Calculated properties

Calculations on Ba₃Au₃C₁₆ [#25] with r²SCAN+rVV10 yield a net magnetic moment of 0.00 μB per atom.

Calculations on Ba₂La₂Sb₃ [#199] with r²SCAN+rVV10 yield a surface energy of the lowest termination of the easiest face of 0.58 J/m² and a work function of the lowest termination of the easiest face of 2.19 eV.

With r2SCAN meta-GGA, we obtain for the (0001) face of niobium diboride [#164] a work function of 6.44 eV. As measured, NbB2 (P6/mmm) has a work function of 3.65 eV (thermionic emission).

With r2SCAN meta-GGA, we obtain for SrCo2F6 [Cm] a largest atomic moment of 2.57 μB, a magnetisation of 0.00 T and a lead of parallel spins over the best other order of -61 meV per magnetic atom.

With r²SCAN+rVV10, we obtain for Ba₃ScSb₃ [#64] a formation energy of -1.26 eV per atom.

Calculations on Li₂Zn₆Al₁₅TaO₃₂ [#166] with G0W0 with spin-orbit coupling yield a calculated band gap of 4.05 eV.

Calculations on Ni5Pt4 [C2/m] with r2SCAN meta-GGA yield a density of 15.18 g/cm³, an energy above competing phases of 34 meV/atom, a cohesive energy of 5.20 eV/atom and a states at Fermi level of 0.71 per eV per atom.

With r2SCAN meta-GGA, we obtain for Sr₂Pt₂Al [#14] a bulk modulus of 70 GPa.